First-principles data

formula; system; theory; remark; result
initially bare rutile TiO2(110) surface at HBr coverage of 2.6 nm⁻²; simulation cell with a 1.15 nm² cross-section parallel to the surface; r2SCAN+rVV10; sensitive to the slab's thickness; "VBM of the upper half of the slab vs. vacuum -7.19 eV; vacuum-referenced CBM projected on the upper half of the slab -5.57 eV"
amorphous Al2O3 with 7.2 OH per nm²; Ga atom (bonded to 3 C, and to O of the surface) of intact adsorbed GaEt3, coverage 0.90 per nm²; HSE06 ΔSCF on r2SCAN+rVV10 geometries; "its lab check passed, but had no case like this; one small patch, and a learned potential made the glass; the surface is metastable, as it has a lower form; its calibration, in a metal, may not carry over"; Ga 2p3/2 core ionization energy (relative to the vacuum level of the surface with no adsorbate, calibrated using one experimental peak) 1120.99 eV
the reaction CH2OH* → CHOH* + H* on Al-terminated θ-CuAl2(001); -; r2SCAN+rVV10//rev-vdW-DF2; the same calculation in rev-vdW-DF2 missed its lab check; transition-state energy relative to the adsorbed reactant 1.47 eV
aqueous conversion of [SbF(OH)2(H2O)] (seesaw, singlet) to [SbF(OH)2(H2O)2] (square pyramidal, singlet); liquid water as the balancing species; r2SCAN-D4/SMD//B3LYP-D4 with no outer waters; not checked against measurements; ΔG°(25 °C) 10.0 kJ/mol